Computed values

underdense amorphous InGaZnO₄ of density 5.53 g/cm³, Ga atom (neighbours O at 1.83, 1.91 and 1.95 Å; H at 1.54 Å; nearest metal Ga at 2.68 Å; 1.54 Å from the defect) at interstitial H (charge -1; as H on metal; nearest metals Ga at 1.5 Å, Ga at 2.5 Å, Ga at 2.6 Å, Zn at 3.2 Å and Ga at 3.4 Å) by LAK on r2SCAN geometries (remark: such values missed their lab check; a learned potential made the glass; usually not the lowest form at this charge; includes a lasting rearrangement of the glass) → NQCC C_Q for Ga-71 34.0 MHz, EFG tensor asymmetry 0.68